Computed values

According to HSE03, a sheet of WMoTe4 (+1.2% biaxial strain in its plane) has an ionization energy of 5.1 eV.
According to PBEsol, In₂PAs in P3m1 (P3m1 chemical order, 38% hetero-pairs) has an energy relative to the P3m1 order with 25% unlike pairs of 0.077 meV/atom.
According to PBEsol, Na3Ag3O2I2 in P-4m2 (+2% biaxial strain in the (001) plane, other dimensions held) (remark: doubtful) has a hole mass (harmonic mean over directions) of 1.282 m_e.
At the PET-OMat-S (machine-learned potential) level, YSc₂N₃ in C2/m shows a volume of 13 Å³/atom.
At the PBEsol level, Pb3Au2O5F2 in I4/mmm shows a lowest optical phonon at the zone centre (negative if imaginary) of -129.2 cm⁻¹.
According to PET-MAD-S 1.6 (machine-learned potential), YScAlN₃ in Imm2 (+1.2% equibiaxial strain in (001)) has a volume of 12 Å³/atom.
At the PBE level, SnSi₃ in P4̄m2 (ε_biax = +3% in the (001) plane, all other strains zero) (remark: without LO-TO splitting) shows a highest zone-center phonon frequency of 413 cm-1.
At the LDA level, RuFeTe4 in P2/m shows a volume of 21 Å³/atom.
According to PBE+D3(BJ), SnGeO₄ in I4̄m2 (uniaxial ε_[001] = +2.4%, ε_⊥ = 0) (remark: without LO-TO splitting) has a highest zone-center phonon frequency of 741 cm-1.
According to MACE-MPA-0 (machine-learned potential), Bi₂RuAlO₆ in R3̄ has a shear modulus (Hill average) of 46.96 GPa, a Young's modulus (Hill average) of 123.8 GPa, a Poisson's ratio (Hill average) of 0.318, a longitudinal speed of sound in a polycrystal of 4.463 km/s, a transverse speed of sound in a polycrystal of 2.305 km/s and an elastic Debye temperature of 335.0 K.
According to SevenNet-0+D3(BJ) (machine-learned potential), a free-standing 2D crystal of PbO (uniaxial Δa/a_0 = +1%, with a the shortest lattice vector) has an energy relative to the unstrained cell of 0.395 meV/atom and a uniaxial stress, positive in tension of 0.383 N/m.
According to HSE03, a free-standing 2D crystal of InGaSSe (uniaxial Δa/a_0 = +2%, with a the shortest lattice vector) has a theoretical band gap of 1.9 eV.
At the Stillinger-Weber (force field) level, Zn₄S₂SeTe in P3m1 (P3m1 chemical order, 10% hetero-pairs) shows a volume of 23 Å³/atom.
At the CHGNet 0.3.0 (machine-learned potential) level, Cd₂STe in P4/mmm shows a volume of 25 Å³/atom.
At the r2SCAN level, LiFeO₂ in P6₃mc (+1.5% equibiaxial strain in (0001)) (remark: not the ground state) shows a net magnetic moment of 1.2 μB/atom.
According to PW91, Li₅AgO₂S in P4/mmm has a mean electron effective mass of 0.78 m_e.
At the PBE level, a free-standing 2D crystal of HfTiS₂Se₂ (uniaxial Δa/a_0 = +2.4%, with a the shortest lattice vector) shows a transverse strain in the plane of -0.504 %.
According to LDA, Nb₂Ru₄CuAl₃ in Amm2 (+0.8% equibiaxial strain in (010)) has a volume of 14 Å³/atom.
At the LAK level, MnS in Cmc2₁ shows a net magnetic moment of 0.0 μB/atom.
At the MACE-MPA-0 (machine-learned potential) level, CrTi₅ZrN₇ in I4mm ([001]–[100] shear strain: +2.4%) shows an energy relative to the unstrained cell of 1.665 meV/atom and a shear stress of 2.241 GPa.
According to PBEsol, rutile VO₂ in P4₂/mnm (uniaxial strain ∥ [001]: -2.4%) has a density of states within about 0.2 eV of the Fermi level of 0.542 states/eV per atom, a spin polarisation near the Fermi level of 74.27 %, a largest spin moment on one atom of 0.868 μB, an energy relative to the unstrained cell of 6.423 meV/atom and a uniaxial stress, positive in tension of -8.470 GPa.
According to r2SCAN+D3(BJ), ZnSCl in P2₁/m has a volume of 19 Å³/atom.
According to AM05, Sr₂ZrTiO₆ in I4/m has an energy relative to the Pmm2 structure of -26.01 meV/atom.
According to PET-OMAD-S (machine-learned potential), GaAlN₂ in P3m1 (ε_biax = +2% in the (0001) plane, all other strains zero) has an energy relative to the unstrained cell of 12.64 meV/atom and a mean in-plane stress, positive in tension of 8.843 GPa.
At the SevenNet-0 (machine-learned potential) level, a free-standing 2D crystal of VSSe (isotropic in-plane strain of -0.5%) shows an energy relative to the unstrained cell of 0.252 meV/atom and a mean in-plane stress, positive in tension of -0.270 N/m.
According to HSE06@PBE, Zn2SSe in F-43m has a theoretical band gap of 2.4 eV.
At the PBE level, Sc₂InAlN₄ in P2/m (-1.5% equibiaxial strain in (001)) shows a theoretical band gap of 1.3 eV.
According to PBE, TiNbO₄ in P2₁/c (lattice fixed to that of AlNbO₄) has a largest spin moment on one atom of 0.322 μB.
At the GFN1-xTB (tight binding) level, Sn₃Si₇ in Imm2 shows a lowest optical phonon at the zone centre (negative if imaginary) of 20.79 cm⁻¹.
According to PBE, CoAuIn₂ in Cmmm (+2% equibiaxial strain in (100)) (remark: doubtful) has a largest spin moment on one atom of 1.385 μB.
At the PBEsol level, Ni₃Ag₄ in I4/mmm (remark: doubtful) shows a net magnetic moment of 0.1 μB/atom.
At the HSE06+D3(BJ) level, M-type LuTaO4 in C2/c shows a theoretical band gap of 5.7 eV.